DFT results

- α-cristobalite SiO2(101) with 4.9 single silanols per nm², band of the symmetric C-H stretch of CH3 bonded to N (4 modes per cell) at the reacting site after the step O-SiMe3* + SiH(NMe2)3 → O-SiH(NMe2)2* + SiMe3(NMe2) (earlier: SiMe3(NMe2) binds at O-H and loses NMe2 as HNMe2), 1.6 nm² cell: r2SCAN+rVV10 (remark: not checked against measurements; the product may have lower forms) per-cell infrared absorption intensity for light polarized normal to the surface 55 km/mol